First-principles data

When the etch step (*CH2)SiF2(CH3) + HF(g) + NH3(g) → *CH3 + NH3(g) + SiF3(CH3)(g) (HF breaking the last Si-C back bond, with NH3 as the proton's relay) on α-cristobalite SiO2(101) with 4.9 single silanols per nm² (1.63 nm² cell) is calculated with HSE06-D3(BJ)//r2SCAN+rVV10 with a ωB97M-V cluster correction (remark: not checked against measurements), the E(separated products) − E(separated reactants) is -1.10 eV, the reaction energy before product desorption (relative to isolated reactants) is -2.10 eV and the combined desorption energy of the two volatile products is 1.00 eV.

We ran PBE0-D3(BJ)//ωB97X-D3(BJ) on the gas-phase dissociative ionization e⁻ + Ta(O)H(OiPr)2 → Ta(O)H(OiPr) + OiPr⁺ (rearranged) + 2 e⁻ (remark: not checked against measurements) and found that its thermodynamic threshold (T = 0 K) is 10.93 eV.